Calculated properties

[DFT-HSE06] RuFeS2 (P-4m2): calculated band gap = 0.00 eV
[DFT-r2SCAN] PuNaF4 (P4/mmm): calculated band gap = 0.80 eV
[DFT-HSE06] UYTl2Se4 (P2/m): calculated band gap = 1.01 eV
[DFT-HSE06] CoCu2Sr2O7 (P1): calculated band gap = 0.00 eV
[DFT-HSE06] TlCuAsO4 (C2/c): calculated band gap = 3.38 eV
[DFT-r2SCAN] OsTl6F12 (P-1): calculated band gap = 0.89 eV
[DFT-HSE06] InAu3Pd (Cmcm): calculated band gap = 0.00 eV
[DFT-r2SCAN] Mg2Rb3H7 (I4/mmm): calculated band gap = 3.85 eV
[DFT-HSE06] BiAuYb (P63mc): calculated band gap = 0.00 eV
[DFT-HSE06] Mg2CuLaS4 (Cmcm): calculated band gap = 2.03 eV
[DFT-HSE06] Fr4RbHg3F12 (Im-3m): calculated band gap = 0.00 eV
[DFT-HSE06] RuSnS (P21/c): calculated band gap = 0.00 eV
[DFT-HSE06] chalcopyrite ZnGeSb2 (I-42d): calculated band gap = 0.60 eV
[DFT-HSE06] Tl3YNp2Te6 (C2/m): calculated band gap = 0.99 eV
[DFT-HSE06] Sr3P2S8 (R-3c): calculated band gap = 3.89 eV
[DFT-r2SCAN] Sc3MgHf2 (P4/mmm): calculated band gap = 0.00 eV
[DFT-r2SCAN] La6AsO12 (R-3): calculated band gap = 0.00 eV
[DFT-HSE06] InVBF6 (P1): calculated band gap = 3.46 eV
[DFT-HSE06] H-type lanthanum disilicate: calculated band gap = 6.54 eV
[DFT-r2SCAN] SnCo6Y12 (Im-3): calculated band gap = 0.00 eV
[DFT-r2SCAN] V2TlS4 (Imm2): calculated band gap = 0.14 eV
[DFT-HSE06] SnNiLa2O6 (R-3): calculated band gap = 4.75 eV
[DFT-HSE06] inverse spinel cobalt gallate (Imma): calculated band gap = 2.62 eV; vs expt.: CoGa2O4 (spinel, Fd-3m): band gap 3.55 eV
[DFT-HSE06] trirubidium hydrogen diselenate (C2/c): calculated band gap = 5.96 eV
[DFT-HSE06] BiLa4Cl5 (C2/m): calculated band gap = 0.00 eV
[DFT-HSE06] Pt2Se3 (R-3m): calculated band gap = 0.00 eV
[DFT-HSE06] anticotunnite lithium sulphide: calculated band gap = 4.94 eV
[r²SCAN+rVV10] C13H9BrF3N (P21/m): calculated band gap = 2.97 eV
[DFT-HSE06] RhNiSr2O5 (Cc): calculated band gap = 0.92 eV
[DFT-HSE06] USnSe4 (C2/m): calculated band gap = 0.00 eV
[DFT-r2SCAN] Sn2MgSr2 (C2/m): calculated band gap = 0.00 eV
[DFT-HSE06] TcPuF7 (P21): calculated band gap = 2.23 eV